layered hexagonal (held flat) AlN with Sc on 16.7% of the cation sites, clamped to the wurtzite phase's (0001) plane at +2% biaxial strain, one quasi-random Al40Sc8N48 cell
functional: HSE06 on r2SCAN+rVV10 geometries
remark: not checked against measurements
relative energy (wurtzite film = 0): 193.2 meV per formula unit

Y-substituted Al<sub>0.75</sub>Sc<sub>0.25</sub>N in the layered hexagonal phase, kept flat, with Y at 8.33% cation-site occupancy, pinned to the wurtzite polymorph's (0001) surface mesh, biaxial in-plane strain of +3%, cation disorder from a single Al<sub>32</sub>Sc<sub>12</sub>Y<sub>4</sub>N<sub>48</sub> SQS
functional: HSE06 on r2SCAN+rVV10 geometries
remark: not checked against measurements
relative energy (wurtzite film = 0): 109.3 meV per formula unit